Simulation summary

## free-standing rhombohedral (R3) HfO2(111) slab with 5 cation layers, (hkl) on the 5.1 × 5.1 × 5.1 Å cell, HF coverage of 1 per 44 Å² in-plane cell on each side, faces designated by the polarization before relaxation
r2SCAN+rVV10 results
remark: not checked against measurements; the film left that phase as it relaxed, and what it became depends on the search
average M–OH distance for OH bridging 2 metal centers on the P+ side: 2.22 Å
mean atoms-in-molecules (AIM) charge of OH shared by 2 cations on the positively poled face: -0.69 e